Cu1 H3 O7 S1 Tb1 in Pnma, #62
functional: r²SCAN
C44: 42.4 GPa
C55: 40.9 GPa
C66: 33.0 GPa

doubly ordered perovskite NaYNiWO$_{6}$
functional: r²SCAN+U
C46: -0.4 GPa

Ge3 Ni7 in C2/m, #12
functional: r²SCAN
C46: 1.0 GPa

As2 C1 Y6 in P2$_{1}$/c, #14
functional: r²SCAN
C44: 59.5 GPa
C55: 37.7 GPa
C66: 46.0 GPa
C15: -6.6 GPa
C25: 3.3 GPa
C35: -8.9 GPa

Ta6NbRu5 in Immm
functional: r²SCAN
C44: 87.5 GPa
C55: 125 GPa
C66: 97.5 GPa

B4 Ta1 V1 in P6/mmm, #191
functional: r²SCAN
C11: 669 GPa
C12: 119 GPa
C13: 153 GPa
C33: 375 GPa
C44: 231 GPa

Ag2 Ge1 Mn2 S6 in C2/m, #12
functional: r²SCAN
C11: 80.6 GPa
C12: 38.5 GPa
C13: 28.7 GPa
C22: 124 GPa
C23: 24.9 GPa
C33: 89.6 GPa

Cu2 F8 Sc1 in C2/m, #12
functional: r²SCAN
C11: 150 GPa
C12: 46.1 GPa
C13: 45.3 GPa
C22: 210 GPa
C23: 49.4 GPa
C33: 117 GPa

BaIn6Sn in P4/mmm
functional: r²SCAN
C11: 52.0 GPa
C12: 43.6 GPa
C13: 25.4 GPa
C33: 68.1 GPa
C44: 22.1 GPa
C66: 7.1 GPa

YInO3 in Pnma
functional: r²SCAN
C44: 51.0 GPa
C55: 65.9 GPa
C66: 80.4 GPa

B4 Ni1 in Cm, #8
functional: r²SCAN
C11: 472 GPa
C12: 107 GPa
C13: 111 GPa
C22: 416 GPa
C23: 118 GPa
C33: 449 GPa

Fe1 Ni2 Ti3 in P4/mmm, #123
functional: r²SCAN
C11: 210 GPa
C12: 104 GPa
C13: 136 GPa
C33: 218 GPa
C44: 51.8 GPa
C66: 59.6 GPa

Cu1 F7 K1 Zr1 in Cmcm, #63
functional: r²SCAN
C44: 21.3 GPa
C55: 13.7 GPa
C66: 11.3 GPa

B2 C2 Mg1 in Cmce, #64
functional: r²SCAN
C11: 604 GPa
C12: 73.5 GPa
C13: 29.6 GPa
C22: 595 GPa
C23: 31.9 GPa
C33: 211 GPa

Sc3In5 in Cmmm
functional: r²SCAN
C44: 39.7 GPa
C55: 41.6 GPa
C66: 41.7 GPa

As1 Cs1 Hg1 Se3 in P2$_{1}$/c, #14
functional: r²SCAN+rVV10
C44: 9.8 GPa
C55: 6.3 GPa
C66: 1.5 GPa
C15: -3.2 GPa
C25: -1.4 GPa
C35: 6.2 GPa

Ba4 Li1 N7 W2 in P2/c, #13
functional: r²SCAN
C11: 122 GPa
C12: 65.7 GPa
C13: 51.6 GPa
C22: 99.4 GPa
C23: 36.4 GPa
C33: 90.0 GPa

CuGeF6 in P21/c
functional: r²SCAN
C11: 80.8 GPa
C12: 19.9 GPa
C13: 36.2 GPa
C22: 83.5 GPa
C23: 34.5 GPa
C33: 129 GPa

Pd3 Se2 in C2/c, #15
functional: r²SCAN
remark: elastically unstable
C46: 14.2 GPa

SrCa3Ag8 in R3m
functional: r²SCAN
C11: 82.2 GPa
C12: 47.1 GPa
C13: 44.6 GPa
C33: 80.0 GPa
C44: 13.2 GPa
C14: -3.2 GPa

WMo in Cm
functional: r²SCAN
C44: 126 GPa
C55: 143 GPa
C66: 129 GPa
C15: 19.6 GPa
C25: 1.1 GPa
C35: -19.2 GPa

Sr3Mg4Ge4 in Immm
functional: r²SCAN
C44: 40.5 GPa
C55: 40.0 GPa
C66: 46.9 GPa

La2 O2 Sb2 Ti1 Zn1 in P$\bar{4}$m2, #115
functional: r²SCAN
C11: 129 GPa
C12: 42.1 GPa
C13: 48.7 GPa
C33: 88.7 GPa
C44: 31.9 GPa
C66: 42.4 GPa

As2 Ti1 Zr1 in P6$_{3}$mc, #186
functional: r²SCAN
C11: 193 GPa
C12: 80.6 GPa
C13: 92.8 GPa
C33: 216 GPa
C44: 116 GPa

La2TiVO6 in P21/c
functional: r²SCAN+U
C11: 281 GPa
C12: 132 GPa
C13: 115 GPa
C22: 228 GPa
C23: 96.2 GPa
C33: 300 GPa

In5 Mg1 in Cmmm, #65
functional: r²SCAN
remark: elastically unstable
C44: -6.9 GPa
C55: 10.5 GPa
C66: 2.1 GPa

NbV3Mo in C2/m
functional: r²SCAN
C11: 209 GPa
C12: 140 GPa
C13: 167 GPa
C22: 201 GPa
C23: 142 GPa
C33: 202 GPa

palladium(II) fluoride in P2$_{1}$/c, #14
functional: r²SCAN+rVV10
C11: 53.3 GPa
C12: 27.0 GPa
C13: 49.1 GPa
C22: 32.1 GPa
C23: 45.5 GPa
C33: 133 GPa

Au1 F12 Sb2 Xe2 in P$\bar{1}$, #2
functional: r²SCAN+rVV10
C44: 8.3 GPa
C55: 10.7 GPa
C66: 14.0 GPa
C14: 1.8 GPa
C15: 4.1 GPa
C16: -1.5 GPa

Au3 In2 Pd2 in C2/m, #12
functional: r²SCAN
C11: 156 GPa
C12: 122 GPa
C13: 108 GPa
C22: 157 GPa
C23: 122 GPa
C33: 155 GPa

As4 Rh7 Y3 in C2/m, #12
functional: r²SCAN
C46: 6.3 GPa

Cr1 Li1 O8 W2 in C2/c, #15
functional: r²SCAN+U
C46: -21.3 GPa